Calculated properties

We ran BEEF-vdW on Hg2SnGeAs2P2 [C2] and found that its ΔH_mix relative to Hg2SnGeAs4 (I-4) and Hg2SnGeP4 (I-4) is 7.298 meV/atom. When Hg2SnGeAsP3 [P1] is calculated with BEEF-vdW, the ΔH_mix relative to Hg2SnGeAs4 (I-4) and Hg2SnGeP4 (I-4) is 3.887 meV/atom. When ordered HgSn0.5Ge0.5As1.5P0.5 [P1, #1] is calculated with BEEF-vdW, the ΔH_mix relative to Hg2SnGeAs4 (I-4) and Hg2SnGeP4 (I-4) is 2.769 meV/atom.